Calculated properties

Within PBEsol, H at the Mo(001)/TiN(001) coincidence interface (one solute atom per 0.79 nm², matched at 8:9 surface cells, rotated by 45°, TiN strained by -0.7% and -0.7%) (remark: not checked against measurements; an idealized interface, with no sites tried inside the TiN) is found to have a segregation energy from an interstitial site in bulk Mo (negative if bound) (most stable site) of -0.79 eV.

O at the Σ13 (431)[-111] symmetric tilt grain boundary in bcc Mo (substituting for Mo 1.4 Å from the boundary plane, one solute atom per 1.01 nm²) was studied in r2SCAN (remark: this method missed its lab check; the solute relaxes over 1 Å off that site), where its segregation energy from an interstitial site in bulk Mo (negative if bound) equals -1.24 eV.